Calculated properties

Calculations on MnNiSe2 in P-3m1, trigonal with TM (remark: doubtful) yield a mean density of states in a window of roughly ±0.2 eV centred on E_F of 0.113 states/eV per atom, a spin polarization ratio near the Fermi energy of 91.17 % and a maximum atom-resolved spin moment of 4.123 μ_B. Calculations on a film, in (11-20) orientation, of TiMoC (about 8 Å thick, with hafnium in place of the outermost titanium) with PBEsol yield a nearest-neighbor distance averaged over all atoms of 2.056 Å, a thickness between the outermost atoms of 6.451 Å and a nearest-neighbor distance between a substituted site and the rest of the film of 2.134 Å. Calculations on Ba3Ti2O6 in I4/mmm, tetragonal with r2SCAN+SOC yield a mean density of states in a window of roughly ±0.4 eV centred on E_F of 0.405 states/eV per atom. Calculations on Zr6MnBi2 in P-62m, hexagonal with PBEsol yield a mean density of states in a window of roughly ±0.4 eV centred on E_F of 0.945 states/eV per atom, a spin polarization ratio near the Fermi energy of -0.19 % and a maximum atom-resolved spin moment of 0.941 μ_B. With r2SCAN+SOC, we obtain for a tungsten substitutional on scandium in ScRhPt2 in P4/mmm, tetragonal (substituted fraction x = 1/8) a mean density of states in a window of roughly ±0.4 eV centred on E_F of 0.675 states/eV per atom. With HSE06, we obtain for Hf5N4 (001) in I4/m, tetragonal (slab thickness = 9.1 Å) a work function φ of 2.78 eV. Calculations on a vanadium substitutional on hafnium in HfFe4Al in F-43m, cubic (substituted fraction x = 1/4) with AM05 (remark: doubtful: it includes the strain energy of another functional's geometry) yield a ΔE_sub of 1.17 eV. With sX-LDA, we obtain for a freestanding sheet of ZrPt2S2Se4 in Cm, monoclinic (number of layers: 4) (remark: doubtful) an ionization energy of 6.13 eV. Calculations on ScV2 in I4/mmm, tetragonal with SevenNet-l3i5 (machine-learned potential) yield a c11 of 206.4 GPa, a c12 of 66.69 GPa, a c13 of 107.9 GPa, a c33 of 182.2 GPa and a c44 of 22.32 GPa. Calculations on TiFeCuAl (110) in F-43m, cubic (slab thickness = 8.3 Å) with PBEsol (remark: doubtful) yield a surface energy per unit area of 2.10 J/m². Calculations on Ba4Zn2As2BiSb in Pm with r2SCAN yield an electron band mass of 0.24 mₑ. With HSE06, we obtain for a (001) film of Au3Ag4 (about 12 Å thick, with Cd for the outermost Ag) a calculated VBM–CBM gap of 0.00 eV. Calculations on Ni substituting for Cr in A15 Cr3Rh in Pm-3n (1 in 24) with PBEsol yield a ΔE_sub of -0.04 eV. Calculations on an iron substitutional on cobalt in Co4PdSe8 in I-4m2, tetragonal (substituted fraction x = 1/8) with r2SCAN yield a mean density of states in a window of roughly ±0.4 eV centred on E_F of 0.509 states/eV per atom, a spin polarization ratio near the Fermi energy of -0.33 %, a net μ_spin per cell of 2.093 μ_B and a maximum atom-resolved spin moment of 2.661 μ_B. With AM05, we obtain for CoGa2 (010) in Fddd, orthorhombic (slab thickness = 4.3 Å) a mean density of states in a window of roughly ±0.2 eV centred on E_F of 0.736 states/eV per atom. With SevenNet-0 (machine-learned potential), we obtain for RbMgBi in P4/nmm, tetragonal a G_Hill of 10.14 GPa, a Young's modulus E in the Hill approximation of 25.73 GPa, a c11 of 45.10 GPa, a c12 of 11.89 GPa, a c13 of 12.13 GPa and a c33 of 18.88 GPa.